K1 Pd1 Rb1 S2 (space group Imm2) / r2SCAN+rVV10 / formation enthalpy: -1.07 eV per atom
La1 Se4 Y2 (space group Cmcm) / r2SCAN+rVV10 / volume-normalized absorption cross section of a small nanosphere in water (400–700 nm): 2.6 μm²/μm³ / volume-normalized absorption cross section of a small nanosphere in water (700–1350 nm): 13 μm²/μm³
Al8 La1 Pd2 (space group C2/m) / r2SCAN / hyperbolic spectral bandwidth Δ(ħω): 0.00 eV / mean interband ε″ (800–2500 nm): 45
Cs2 F12 Pu3 Rb1 (space group R-3m) / r2SCAN+U / Pu 5f PDOS per atom integrated over occupied states: 5.2 / barycentre of the filled part of the Pu 5f band referenced to the valence band edge Ev: -0.60 eV / F 2p PDOS per atom integrated over occupied states: 5.6 / barycentre of the filled part of the F 2p band referenced to the valence band edge Ev: -5.32 eV
Ga5 Ti2 Zr1 (space group I4/mmm) / r2SCAN / elastic stiffness C11: 199 GPa / elastic stiffness C12: 80.3 GPa / elastic stiffness C13: 68.9 GPa / elastic stiffness C33: 214 GPa / elastic stiffness C44: 90.0 GPa / elastic stiffness C66: 82.2 GPa
Ba2CuMgCr2F14 (space group C2/c) / r2SCAN+U shifted to the HSE06 gap / absorption threshold for vertical transitions at α = 1 μm⁻¹: 4.81 eV / calculated absorption onset relative to the band gap: 0.38 eV / absorption threshold for vertical transitions at α = 10 μm⁻¹: 5.02 eV / absorption coefficient at 589 nm from direct transitions: 0.00 per μm / η_max of an ideal 0.5 μm thick solar cell (direct transitions only): 0.0 %
Fe2 O4 Pa1 (space group C2/m) / r2SCAN+U / local magnetic moment on Fe: 3.14 Bohr magnetons / local magnetic moment on Pa: -0.03 Bohr magnetons
Ba3 Cu4 Si2 (space group C2/m) / r2SCAN / average Bader volume of Ba: 29.4 Å3 / average Bader volume of Cu: 19.9 Å3 / average Bader volume of Si: 25.1 Å3